First-principles data

CaMgPd2Si2 (P-3m1), on the lattice of CaMgPd2Ga2 by r²SCAN → resistivity at 300 K 20.2 μΩ cm
IrRuO4 (Cmmm), 1 + 1 superlattice by HSE (remark: doubtful: it includes the strain energy of another functional's geometry) → energy of formation -0.88 eV per atom
TiPtRhZn (I-4m2, no. 119) by r²SCAN+rVV10 (remark: doubtful: it includes the strain energy of another functional's geometry) → energy of formation -0.88 eV per atom
PtPd (P-6m2, no. 187) by HSE12 → volume 15.0 Å³ per atom
IrCo7 (Fm-3m) by optB86b-vdW → density of states within about 0.2 eV of the Fermi level 1.364 states/eV per atom, spin polarisation near the Fermi level -45.07 %, largest spin moment on one atom 1.844 μB
Hf3ZrN4 (Pmm2, no. 25) by rev-vdW-DF2 (remark: doubtful: it includes the strain energy of another functional's geometry) → energy of formation -2.06 eV per atom
V4Rh (C2/m) by AM05 (remark: doubtful: it includes the strain energy of another functional's geometry) → energy of formation -0.22 eV per atom
SnSiO4 (I-4, no. 82), +1.5% isotropic strain within the (001) plane by rigid-ion Morse (force field) (remark: doubtful) → volume 22.7 Å³ per atom